Computed values

When CO2 adsorbed on Si0.5Ge0.5(100)-(2×1), with one Cl on each dimer atom (coverage 0.82 per nm², intact) is calculated with r2SCAN+rVV10 (remark: one random arrangement of the alloy), the surface distortion energy is 0.00 eV, the distortion energy of the adsorbate, E$_{dist}$,ads is 0.00 eV, the adsorbate-surface interaction energy relative to the deformed fragments is -0.15 eV, the nonlocal correlation contribution to the adsorption energy (dispersion) is -0.09 eV, the ΔE$_{ZPE}$ on adsorption is 0.01 eV and the highest adsorbate harmonic frequency is 2407 1/cm.

When 1/2[1-10](111) slip in GaSb (#216) (in the shuffle set) is calculated with PBEsol on r2SCAN geometries (remark: not checked against measurements), the γ$_{us}$ (normal and lateral relaxation) is 782 mJ/m².